At the PBE+D3(BJ) level, Cl4Hf (No. 13) (+0.5% axial strain in the [001] direction) shows a calculated band gap of 3.86 eV.

According to r2SCAN meta-GGA, IrPd (No. 166) has a volume of 14.6 Å³/atom.

According to GGA-PBE, AsBIn2Sb2 (No. 156) has a calculated band gap of 0.00 eV.

According to GFN1-xTB (tight binding), Bi3BrSe4 (No. 12) (-0.8% axial strain in the [010] direction) has a volume of 25.1 Å³/atom.